With r²SCAN+rVV10, we obtain for a (010)-oriented NdTiBi3 surface (Pbcm) a work function of 4.20 eV.
Calculations on a (01-18)-oriented ordered Hf0.75Ti0.25N surface (R-3m) with r2SCAN meta-GGA yield a work function of 2.23 eV.
With r2SCAN meta-GGA, we obtain for a (100)-oriented MgCoGa surface (P4122) a work function of 4.38 eV.
Calculations on a (331)-oriented full-Heusler Ru2TiGe surface with r2SCAN meta-GGA yield a work function of 4.28 eV.
Calculations on a (121)-oriented La3Pd4Zn4 surface (Immm) with r2SCAN meta-GGA yield a work function of 3.50 eV.
With r2SCAN meta-GGA, we obtain for a (010)-oriented TaCuAl surface (Amm2) a work function of 4.53 eV.
With r2SCAN meta-GGA, we obtain for the (010) surface of Ni2GeP (Pbcm) (no spin) a work function of 4.99 eV.
With r2SCAN meta-GGA, we obtain for a (110)-oriented NbAu8 surface (I4/mmm) a work function of 4.99 eV.
Calculations on a (110)-oriented Mn3Fe4 surface (I4/mmm) with r2SCAN meta-GGA yield a work function of 4.52 eV.
With r²SCAN+rVV10, we obtain for a (110)-oriented LaNiAs2 surface (I-4m2) (ISPIN = 1) a work function of 3.41 eV.
Calculations on a (100)-oriented CaAu3Si surface (P4/nmm) with r2SCAN meta-GGA yield a work function of 4.34 eV.
Calculations on a (10-13)-oriented Mg2Au3Ga surface (P-3m1) with r2SCAN meta-GGA yield a work function of 4.20 eV.
With r2SCAN meta-GGA, we obtain for a (101)-oriented Y2Ir2Ge surface (Immm) a work function of 3.17 eV.
With r2SCAN meta-GGA, we obtain for a (211)-oriented Co2TiGe surface (Fm-3m) a work function of 3.90 eV.
Calculations on a (01-12)-oriented Ba4Ir2O9 surface (P-3m1) with r2SCAN meta-GGA yield a work function of 3.38 eV.
Calculations on the (100) surface of LiSc4O5 (I4/m) with r2SCAN meta-GGA yield a work function of 3.31 eV.